Calculated properties

At the r²SCAN+U+rVV10 shifted to the HSE06 gap level, CsKMnBr4 (P21/m) shows a refractive index at 589 nm (along b) of 1.74, a refractive index at 589 nm (nearly perpendicular to the bc plane) of 1.75 and a refractive index at 589 nm (at 4° from c) of 1.76.